DFT results

Task: estimate the r2SCAN result for CaYZn4 (Imm2, #44).
Answer: density 5.37 g/cm³, energy above competing phases 6 meV/atom, cohesive energy 2.39 eV/atom and states at Fermi level 0.55 per eV per atom

Task: estimate the r2SCAN+rVV10 result for RbScI3 (P63/mmc).
Answer: net moment 0.00 μB per atom

Task: estimate the r2SCANh result for Be2BPN4 (I-4).
Answer: net moment 0.00 μB per atom

Q: What does r2SCAN+rVV10 give for the In2Ga3AlAs6 (-1 1 1) surface (P1, #1)?
A: The surface energy is 0.94 J/m².

Task: estimate the r2SCAN result for the Hf2Ta4Rh5Ir2Sb7 (2 0 -1) surface (C2, #5).
Answer: surface energy 1.69 J/m²

Q: What does r2SCAN+rVV10 give for the rocksaline MgMoN2 (0001) surface (remark: may be polar)?
A: The surface energy is 4.06 J/m².

Q: What does r2SCAN give for the Sr4Ti3GeO12 (0 0 1) surface (P4/m, #83)?
A: The surface energy is 1.23 J/m².

Q: What does r2SCAN give for the (130) surface of ThHfZrN4 (Cmc21)?
A: The ionization potential is 3.40 eV.

Task: estimate the r2SCAN result for Li7TlAg32F40 (P1, #1).
Answer: volume 13.2 Å³ per atom

Q: What does r2SCAN+rVV10 give for GdBi7MnGe7Te20 (Cm, #8) (remark: the magnetic order is undecided)?
A: The net moment is 0.33 μB per atom.

Q: What does HSE06 give for CsScWO3F4 (P1, #1)?
A: The calculated band gap is 4.64 eV.

Task: estimate the r2SCAN result for barium dititanate (Pnma, #62).
Answer: energy of formation -3.29 eV per atom